{"compound": "Mo", "space_group": "Im-3m, cubic", "system": "Nb on Mo's site at the coherent twin boundary on (112)", "method": "RPBE on r2SCAN geometries", "remark": "not checked against measurements", "E_seg at the site nearest the fault plane, negative for binding [eV]": 0.034}
{"compound": "amorphous InGaZnO4", "system": "O atom (bonded to 1 Ga and 3 Zn; 3.10 Å from the defect) at an O vacancy (charge 0; the missing O was bonded to 2 In, 1 Ga and 1 Zn; nearest metals Ga at 1.4 Å, In at 2.0 Å, Zn at 2.5 Å, In at 2.7 Å and Zn at 3.2 Å)", "method": "HSE06 on r2SCAN geometries", "remark": "such values missed their lab check; a learned potential made the glass", "¹⁷O C_Q [MHz]": -4.14}
{"compound": "CF3/m-HfO2(-111) adsorption system, fluorinated surface with 18.3 fluorine atoms/nm²", "system": "intact molecule, surface coverage 0.76 nm^-2", "method": "r2SCAN+rVV10", "remark": "the surface is metastable, as it has a lower form", "net atoms-in-molecules (Bader) charge on the adsorbate [e]": 0.00, "ΔE_vac on adsorption [eV]": -0.19, "magnitude of the net Hirshfeld spin moment on the adsorbate [Bohr magnetons]": 0.99}
{"compound": "CdTe", "space_group": "F-43m", "system": "interstitial Cl at the Cd core of the 30° Shockley partial, Burgers vector 1/6⟨112⟩, line along ⟨110⟩, glide plane (111), core structure: glide set, unreconstructed, one defect per 18.5 Å of line", "method": "HSE06 on r2SCAN geometries", "remark": "the same calculation in r2SCAN missed its lab check in Si; includes the potential of a charged line, which depends on the cell", "defect–dislocation binding energy for q = -1, positive for attraction [eV]": 1.47}
{"compound": "the gas-phase dissociative electron attachment e⁻ + ZrCl2(OMe) → ZrCl2⁻ + OCH3", "method": "CCSD(T)//ωB97X-D3(BJ)", "remark": "not checked against measurements", "0 K thermochemical limit for the reaction [eV]": 3.82}
{"compound": "HfZrO4", "space_group": "Pc, monoclinic", "system": "interstitial H adjacent to a C dopant on an O site (H_i–C_O), polar orthorhombic phase, Hf and Zr in alternate (001) planes, charge -1, at a 4-fold site of O, C1 symmetry, local vibrational mode: the highest of 3, mainly a stretch of C-H", "method": "RPBE at r2SCAN's lattice", "vibrational frequency in the harmonic approximation [cm⁻¹]": 2890}
{"compound": "amorphous indium gallium zinc oxide with an atomic ratio of In:Ga:Zn = 2:2:1", "system": "O atom (bonded to 2 In and 1 Ga; 2.51 Å from the defect) at interstitial H (charge -1; as H on metal; nearest metals In at 1.9 Å, In at 2.0 Å, Ga at 2.8 Å, Ga at 3.0 Å and In at 3.3 Å)", "method": "r2SCAN meta-GGA", "remark": "not checked against measurements; a learned potential made the glass; usually not the lowest form at this charge; without the cell's charged background, about 0.2 eV higher per unit of positive charge; with the core hole its sign may differ", "O 1s XPS binding energy shift (initial-state approximation) referenced to the mean of all O sites in the defect-free film [eV]": -0.64, "initial-state O 1s core-level binding energy shift relative to the same atom in the defect-free structure [eV]": -0.21}
{"compound": "SiH3(NMe2) adsorbed on amorphous SiO2 with 4.1 OH per nm²", "system": "intact molecule, surface coverage 0.69 nm^-2", "method": "rev-vdW-DF2//r2SCAN+rVV10", "remark": "the same calculation in r2SCAN+rVV10 missed its lab check; one small patch, and a learned potential made the glass; the surface is metastable, as it has a lower form", "Ead (negative values indicate attraction to the surface) [eV]": -0.82}
{"compound": "gas-phase dissociative ionization e⁻ + (SiMeCl2)2 → CH3SiClSiCl2CH3⁺ (rearranged) + Cl + 2 e⁻", "system": "parent molecule: 1,1,2,2-tetrachloro-1,2-dimethyldisilane", "method": "CCSD(T)//ωB97X-D3(BJ)", "remark": "not checked against measurements", "0 K thermochemical limit for the reaction [eV]": 11.55}
{"compound": "diamond cubic Si", "space_group": "Fd-3m, cubic", "system": "substitutional Cu (Cu_Si), total spin moment of 0 μB in the -1 charge state and 1 μB in the -2 charge state", "method": "HISS", "remark": "the spin is unsure; a lower electronic state was found; other motions may carry the capture; the carrier changes its orbital on the way; such barriers missed their lab check, and real ones can be far lower", "Marcus-theory energy barrier to hole capture, initial charge -2 [eV]": 1.15}
{"compound": "amorphous In-Ga-Zn oxide (In:Ga:Zn = 5:1:3)", "system": "O atom (of a hydroxyl; neighbours Zn at 1.96 Å (which has 4 O), In at 2.20 Å (6 O), In at 2.63 Å (6 O); H at 0.997 Å; 1.0 Å from the defect) at interstitial H (charge +1; as a hydroxyl; nearest metals Zn at 2.4 Å, In at 2.5 Å, In at 2.8 Å, In at 3.0 Å and In at 3.1 Å), 1 eV broadening, energy scale calibrated to ZnO's measured peak", "method": "LAK with a full core hole on r2SCAN geometries", "remark": "such values missed their lab check; a learned potential made the glass", "photon energy at which the O K-edge absorption cross section first reaches 0.25 Mb [eV]": 533.28, "center of gravity of the O K-edge absorption from 528 to 548 eV [eV]": 539.32, "O K-edge XAS peak position (only peak) [eV]": 538.6}
{"compound": "a-In-Zn-O (In:Zn = 1:3) containing an O_i defect", "system": "charge -2, as an oxide ion, with O bonded to Zn at 2.04 Å, Zn at 2.04 Å, In at 2.16 Å, In at 2.39 Å", "method": "r2SCAN meta-GGA", "remark": "a learned potential made the glass", "highest defect-mode frequency in the harmonic, fixed-host approximation [cm⁻¹]": 514, "q_Bader of that O [e]": -1.30}
{"compound": "amorphous indium gallium zinc oxide with an atomic ratio of In:Ga:Zn = 3:2:1", "system": "O atom (bonded to 3 In and 1 Zn; 3.50 Å from the defect) at interstitial H (charge -1; as a hydroxyl; nearest metals Zn at 2.3 Å, Ga at 2.5 Å, In at 2.7 Å, In at 2.7 Å and In at 2.7 Å)", "method": "r2SCAN meta-GGA", "remark": "not checked against measurements; a learned potential made the glass; it may ionize in a larger cell; metals trap two of the electrons, and in HSE06 such forms are almost never as stable as charge +1; includes a lasting rearrangement of the glass; without the cell's charged background, about 0.2 eV higher per unit of positive charge; with the core hole its sign may differ", "O 1s XPS binding energy shift (initial-state approximation) referenced to the mean of all O sites in the defect-free film [eV]": 0.11, "initial-state O 1s core-level binding energy shift relative to the same atom in the defect-free structure [eV]": -0.63}
{"compound": "Cu2O(100) slab with 5.6 bridge-bonded OH per nm² (native Cu oxide model)", "system": "reaction OH* + Hacac → acac* + H2O (Hacac = acetylacetone (enol)), 10 Pa gas pressure, 1.43 nm² cell", "method": "transition-state theory on optB88-vdW//r2SCAN+rVV10", "remark": "r2SCAN+rVV10 missed its lab check on sticking probabilities", "log10(r_net / s⁻¹) per site at 150 °C, competing reactions neglected": -0.2, "log10(r_net / s⁻¹) per site at 250 °C, competing reactions neglected": -0.3, "log10(r_net / s⁻¹) per site at 350 °C, competing reactions neglected": -0.3, "log10(r_net / s⁻¹) per site at 450 °C, competing reactions neglected": -0.3}
{"compound": "PtO(acac) adsorbed on Pt(111)", "system": "acac: acetylacetonate", "method": "r2SCAN+rVV10//rev-vdW-DF2", "remark": "the same calculation in rev-vdW-DF2 missed its lab check", "ΔEf [Pt(s), CH4(g), H2O(g), H2(g) reference] [eV]": 6.95}
{"compound": "clean W(110) surface", "system": "reaction MoCl5 → MoCl4* + Cl* at a full inhibitor layer of hexafluoroacetylacetone (enol) (bound by Hhfac → C5HO2F6* + ½ H2; 2.0 per nm²), less one molecule per cell,, 1.48 nm² of surface per supercell", "method": "rev-vdW-DF2//r2SCAN+rVV10", "remark": "not checked against measurements", "reaction energy from the separated reactants to the adsorbed products [eV]": -5.71}
{"compound": "amorphous indium gallium zinc oxide with an atomic ratio of In:Ga:Zn = 1:3:6", "system": "O atom (bonded to 2 Ga and 1 Zn; 3.00 Å from the defect) at an O vacancy (charge 0; the missing O was bonded to 1 Ga and 3 Zn; nearest metals Zn at 2.1 Å, Zn at 2.1 Å, Zn at 2.5 Å, Ga at 2.6 Å and Ga at 3.1 Å)", "method": "r2SCAN meta-GGA", "remark": "not checked against measurements; a learned potential made the glass; with the core hole its sign may differ", "O 1s XPS binding energy shift (initial-state approximation) referenced to the mean of all O sites in the defect-free film [eV]": 0.47, "initial-state O 1s core-level binding energy shift relative to the same atom in the defect-free structure [eV]": 0.10}
{"compound": "polar orthorhombic (Pca21) HfO2 with Mg on 3.12% of the cation sites and compensating vacancies on 1.56% of the O sites", "system": "(111) film at +2% biaxial strain, one quasi-random Hf31MgO63 cell, uniform polarization reversal with the polar and spacer layers swapping roles", "method": "GGA-PBEsol", "remark": "not checked against measurements; another path to the same state is lower", "polarisation switching barrier [meV per formula unit]": 62.0}
{"compound": "an O vacancy with added 2 Cl near the interface of amorphous Al2O3 on amorphous InGaZnO4", "system": "0.2 Å into the amorphous InGaZnO4 from interface 1", "method": "HISS", "remark": "one site in one model; not checked against measurements", "binding energy against dissociation into 2 free Cl atoms (positive = bound), with charge +1 conserved [eV]": 3.57, "binding energy against dissociation into 2 free Cl atoms (positive = bound), with charge 0 conserved [eV]": 4.64, "Eb relative to 2 free Cl atoms (positive if bound), EF at the CBM of a-InGaZnO4 [eV]": 4.64}
{"compound": "Zn2SnO4", "space_group": "P4122", "system": "Bi on Zn's site, on the 4c site with 4 O neighbours at a mean 1.99 Å", "method": "DD-RSH-CAM", "nearest-neighbor Bi-O distance (charge state +3) [Å]": 1.96, "Bi dopant offset from the lattice site at q = +3 [Å]": 0.02, "nearest-neighbor Bi-O distance (charge state +2) [Å]": 2.07, "Bi dopant offset from the lattice site at q = +2 [Å]": 0.02, "nearest-neighbor Bi-O distance (charge state +1) [Å]": 2.15, "Bi dopant offset from the lattice site at q = +1 [Å]": 0.02}
{"compound": "complexation equilibrium [Co(H2O)6]²⁺ + CHO2⁻ ⇌ [Co(CHO2)(H2O)5]⁺ + H2O in water", "system": "ligand, in any protonation state: formate", "method": "ωB97M-V/SMD//B3LYP-D4 with 12 explicit outer waters", "remark": "this method missed its lab check; the method's mean absolute error on like measurements is 1.8 log units", "log10 of the complex formation constant at 25 °C": 3.0, "ΔrG° at 25 °C [kJ/mol]": -16.9}
{"compound": "supported Ru_6 cluster on bare WC(0001), W-terminated", "system": "lowest total energy among the structures sampled, no cluster-surface reaction", "method": "GGA-PBEsol", "remark": "the same calculation in r2SCAN+rVV10 missed its lab check; a larger cell may hold a lower, longer shape", "energy cost of dividing into two surface-bound clusters with 4 and 2 atoms [eV]": 1.66}
{"compound": "clean Ru(0001) surface", "system": "reaction Hacac → acac* + H* (by O-H scission; Hacac = acetylacetone (enol)), 1.01 nm² of surface per supercell", "method": "rev-vdW-DF2//r2SCAN+rVV10", "remark": "not checked against measurements", "reaction energy from the separated reactants to the adsorbed products, with the surface annealed [eV]": -2.08}
{"compound": "the reaction cyclo[C(CH2CH3)(SiH)CHCHCHCH]* → cyclo[C(CH2CH3)(Si)CHCHCHCH]* + H* on Ni/Si-terminated NiSi(010) (axes b < a < c)", "method": "rev-vdW-DF2", "remark": "this method missed its lab check", "reaction barrier measured from the adsorbed reactant [eV]": 0.41}